First-principles data

[HISS] N dangling bond (backed by two Si) near the interface of Si₃N₄ on the polar faces of Al₀.₂₅Ga₀.₇₅N, 3.3 Å into the amorphous Si3N4 from interface 1, the metal face, (0001), of Al0.25Ga0.75N against Si3N4 (remark: one site in one model; one charge is only metastable; the glass itself may hold the carrier; the same calculation in HSE06 missed its lab check): E_t − E_v (+1/0), Al₀.₂₅Ga₀.₇₅N = 0.49 eV